{"compound": "polar orthorhombic (Pca21) HfO2 with Sr on 3.12% of the cation sites and compensating vacancies on 1.56% of the O sites", "system": "(001) film at -1% biaxial strain, one quasi-random Hf31SrO63 cell, uniform polarization reversal through the tetragonal structure", "method": "HSE06 on r2SCAN+rVV10 geometries", "remark": "the tetragonal structure is distorted", "computed band-gap energy (at the transition state) [eV]": 5.9}
{"compound": "(Zn, Si)-codoped w-Al0.75Sc0.25N with Zn on 8.33% and Si on 8.33% of cation sites", "system": "zero external stress, random alloy modelled by one Al28Sc12Si4Zn4N48 SQS", "method": "HSE06 on r2SCAN+rVV10 geometries", "remark": "this method missed its lab check", "computed band-gap energy (counting any defect levels) [eV]": 3.8}
{"compound": "Hf-substituted rutile TiO2 (1 Hf_Ti per 8-f.u. cell)", "system": "P1 film, (110) orientation, epitaxially clamped to SnO2", "method": "GGA-PBEsol", "remark": "not checked against measurements; functionals give different space groups; for one orientation of the dopants", "computed band-gap energy [eV]": 2.3}
{"compound": "lutetium-doped wurtzite GaN (33.3% of cation sites)", "system": "(0001) film, -1% biaxial strain, one Ga32Lu16N48 SQS", "method": "r²SCAN", "remark": "the same calculation in HSE06 missed its lab check", "computed band-gap energy (counting any defect levels) [eV]": 2.5}
{"compound": "polar orthorhombic (Pca21) ZrO2 with Al on 6.25% of the cation sites and Ta on 6.25% of the cation sites", "system": "stress-free, one quasi-random Zr28Al2Ta2O64 cell, uniform polarization reversal with the polar and spacer layers swapping roles", "method": "HSE06 on r2SCAN+rVV10 geometries", "remark": "the band's highest image may be no saddle; another path to the same state is lower", "computed band-gap energy (at the transition state) [eV]": 5.7}
{"compound": "AbA BaB AbA stacked MoS2/MoS2/WS2 heterostructure with WS2 on top", "system": "site order bottom to top, uppercase = anion, coherently strained layers", "method": "r2SCAN+rVV10", "remark": "not checked against measurements", "computed band-gap energy [eV]": 1.2}
{"compound": "P21/c monoclinic phase of HfO2 with Mg dopants at 3.12% of cation sites and charge-neutralizing O vacancies at 1.56% of sites", "system": "in-plane lattice fixed to the polar phase's (001) plane at +2% biaxial strain, most stable orientation of this phase, one Hf31MgO63 special quasirandom structure", "method": "r2SCAN+rVV10", "remark": "not checked against measurements", "computed band-gap energy (counting any defect levels) [eV]": 4.4}
{"compound": "rutile TiO2 with 2 Al for Ti and 1 O vacancy in 16 formula units", "system": "lowest arrangement found, (101) film clamped to the lattice of MoO2, space group P1", "method": "HSE06 on r2SCAN+rVV10 geometries", "remark": "not checked against measurements; the rutile cell can't hold a distortion that may lower it; for one orientation of the dopants", "computed band-gap energy [eV]": 3.7}
{"compound": "polar orthorhombic (Pca2_1) Hf0.5Zr0.5O2, Ga on 6.25% of cation sites, Sc on 6.25% of cation sites, compensating O vacancies on 3.12% of O sites", "system": "zero external stress, random alloy modelled by one Hf14Zr14Ga2Sc2O62 SQS", "method": "HSE", "remark": "not checked against measurements; the polar phase is strongly distorted; a more distorted form of the stress-free polar phase is lower", "computed band-gap energy (counting any defect levels) [eV]": 5.4}
{"compound": "(Zn, Si)-codoped w-AlN with Zn on 16.7% and Si on 16.7% of cation sites", "system": "(0001) film, +2% biaxial strain, one Al32Zn8Si8N48 SQS", "method": "r²SCAN", "remark": "the same calculation in HSE06 missed its lab check", "computed band-gap energy (counting any defect levels) [eV]": 3.0}
{"compound": "tetragonal polymorph of ZrO2 (P42/nmc)", "system": "pinned to the (001) surface mesh of the polar phase at 0% biaxial strain, own lowest-energy film orientation", "method": "HSE06 on r2SCAN+rVV10 geometries", "remark": "not checked against measurements", "computed band-gap energy [eV]": 5.8}
{"compound": "rock-salt MgO with 8 Sr for Mg in 16 formula units", "system": "one quasi-random cell, stress-free, space group P1", "method": "HSE06 on r2SCAN+rVV10 geometries", "remark": "not checked against measurements", "computed band-gap energy [eV]": 4.4}
{"compound": "Y/Ta co-substituted Pca2₁ HfO2 (Y on 6.25% of cation sites, Ta on 6.25% of cation sites)", "system": "zero stress, single Hf28Y2Ta2O64 SQS, lowest-energy unconstrained switching path found, 32 f.u. reversed", "method": "HSE06 on r2SCAN+rVV10 geometries", "computed band-gap energy (at the transition state) [eV]": 5.3}
{"compound": "lithium-doped tetragonal ZrO2 (space group P42/nmc) with Li on 6.25% of its cation sites and compensating vacancies on 4.69% of its O sites", "system": "zero external stress, random alloy modelled by one Zr30Li2O61 SQS", "method": "r²SCAN", "remark": "not checked against measurements; the tetragonal cell has distorted in this method", "computed band-gap energy (counting any defect levels) [eV]": 4.4}
{"compound": "t-phase Hf0.5Zr0.5O2 (P42/nmc) doped with 12.5% Al (cation-site basis) and 6.25% F (anion-site basis)", "system": "zero external stress, random alloy modelled by one Hf14Zr14Al4O60F4 SQS", "method": "HSE06 on r2SCAN+rVV10 geometries", "remark": "not checked against measurements; the tetragonal cell is distorted, and is tetragonal only on average", "computed band-gap energy (counting any defect levels) [eV]": 5.7}
{"compound": "zinc blende Al0.67Sc0.33N with Ga on 25% of the cation sites", "system": "stress-free, one quasi-random Al20Sc16Ga12N48 cell", "method": "HSE06 on r2SCAN+rVV10 geometries", "remark": "this method missed its lab check", "computed band-gap energy (counting any defect levels) [eV]": 4.1}
{"compound": "ferroelectric HfO2 (space group Pca2_1) doped with aluminum at 12.5% of the cation sites in clusters of neighboring atoms and compensated by vacancies at 3.12% of the oxygen sites", "system": "stress-free Hf28Al4O62 supercell, uniform ferroelectric switching through the tetragonal phase", "method": "HSE06 on r2SCAN+rVV10 geometries", "remark": "the tetragonal structure is distorted", "computed band-gap energy (at the transition state) [eV]": 5.7}
{"compound": "layered hexagonal (held flat) GaN with Sr on 12.5% of the cation sites and Ti on 12.5% of the cation sites", "system": "stress-free, one quasi-random Ga36Sr6Ti6N48 cell", "method": "r2SCAN+rVV10", "remark": "the same calculation in HSE06 missed its lab check", "computed band-gap energy (counting any defect levels) [eV]": 1.4}
{"compound": "HfO2 in the polar orthorhombic phase (space group Pca2_1, No. 29) with uncompensated V_O on 1.56% of O sites", "system": "σ = 0, Hf32O63 supercell", "method": "GGA-PBEsol", "remark": "not checked against measurements", "computed band-gap energy (counting any defect levels) [eV]": 1.7}
{"compound": "anatase TiO2 with 1 Si for Ti in 8 formula units", "system": "(101) film at -2% biaxial strain, space group Cm", "method": "DD-PBE0 on r2SCAN+rVV10 geometries", "remark": "not checked against measurements", "computed band-gap energy [eV]": 3.3}
{"compound": "non-polar Pbcn-phase Hf0.5Zr0.5O2:Sn (6.25% cation-site substitution) with uncompensated vacancies on 3.12% of the O sites", "system": "zero external stress, random alloy modelled by one Hf15Zr15Sn2O62 SQS", "method": "HSE06 on r2SCAN+rVV10 geometries", "remark": "not checked against measurements", "computed band-gap energy (counting any defect levels) [eV]": 2.5}
{"compound": "W-substituted orthorhombic Pca2_1 Hf0.5Zr0.5O2 (W on 12.5% of cation sites) compensated by vacancies on 6.25% of cation sites", "system": "zero stress, single Zr14Hf12W4O64 SQS, lowest-energy unconstrained switching path found, 32 f.u. reversed", "method": "HSE06 on r2SCAN+rVV10 geometries", "remark": "the polar phase is strongly distorted", "computed band-gap energy (at the transition state) [eV]": 3.8}
{"compound": "Si-doped m-ZrO2 (P21/c), 3.12 cat% Si", "system": "zero external stress, random alloy modelled by one Zr31SiO64 SQS", "method": "DFT-LDA", "remark": "not checked against measurements", "computed band-gap energy (counting any defect levels) [eV]": 3.5}
{"compound": "Y/Ta co-substituted Pca2₁ ZrO2 (Y on 6.25% of cation sites, Ta on 6.25% of cation sites)", "system": "(001) film, +2% biaxial strain, one Zr28Y2Ta2O64 SQS, lowest-barrier unconstrained switching path found, 32 f.u.", "method": "HSE06 on r2SCAN+rVV10 geometries", "computed band-gap energy (at the transition state) [eV]": 5.4}
{"compound": "Ruddlesden-Popper-type Ba3Zr2O7", "system": "(001) film at -2% biaxial strain, space group Ccce", "method": "GGA-PBEsol", "remark": "not checked against measurements", "computed band-gap energy [eV]": 3.5}
{"compound": "TiO2:Ba,F (rutile, 1 Ba_Ti + 2 F_O in 16 f.u.)", "system": "space group P1, fully optimized lattice, most stable atomic arrangement found", "method": "HSE06 on r2SCAN+rVV10 geometries", "remark": "not checked against measurements; the rutile cell is partly reconstructed; the rutile cell can't hold a distortion that may lower it", "computed band-gap energy [eV]": 3.6}
{"compound": "tetragonal (P42/nmc) ZrO2 with Gd on 18.8% of the cation sites and compensating vacancies on 4.69% of the O sites", "system": "stress-free, one quasi-random Zr26Gd6O61 cell", "method": "HSE06 on r2SCAN+rVV10 geometries", "remark": "not checked against measurements; nearer to cubic than to tetragonal; 4f levels left out", "computed band-gap energy (counting any defect levels) [eV]": 5.4}
{"compound": "rocksalt Al0.75Sc0.25N co-doped with 8.33% Hf on the cation sublattice and 8.33% C on the anion sublattice", "system": "zero external stress, random alloy modelled by one Al32Sc12Hf4C4N44 SQS", "method": "HSE06 on r2SCAN+rVV10 geometries", "remark": "this method missed its lab check", "computed band-gap energy (counting any defect levels) [eV]": 1.9}
{"compound": "(Zn, Hf)-codoped w-Al0.75Sc0.25N with Zn on 4.17% and Hf on 4.17% of cation sites", "system": "zero external stress, random alloy modelled by one Al32Sc12Hf2Zn2N48 SQS", "method": "GGA-PBEsol", "remark": "the same calculation in HSE06 missed its lab check", "computed band-gap energy (counting any defect levels) [eV]": 2.9}
{"compound": "wurtzite Al0.83Sc0.17N with Y on 16.7% of the cation sites", "system": "stress-free, one quasi-random Al32Sc8Y8N48 cell", "method": "r2SCAN+rVV10", "remark": "the same calculation in HSE06 missed its lab check", "computed band-gap energy (counting any defect levels) [eV]": 3.5}
{"compound": "antipolar orthorhombic (Pbca) ZrO2 doped with 6.25 cat.% Si", "system": "in-plane lattice fixed to the polar phase's (111) plane at -3% biaxial strain, most stable orientation of this phase, one Zr30Si2O64 special quasirandom structure", "method": "HSE06 on r2SCAN+rVV10 geometries", "remark": "not checked against measurements", "computed band-gap energy (counting any defect levels) [eV]": 5.2}
{"compound": "strontium-doped wurtzite Zn0.67Mg0.33O (8.33% of cation sites)", "system": "zero external stress, random alloy modelled by one Zn28Mg16Sr4O48 SQS", "method": "HSE", "remark": "this method missed its lab check", "computed band-gap energy (counting any defect levels) [eV]": 3.4}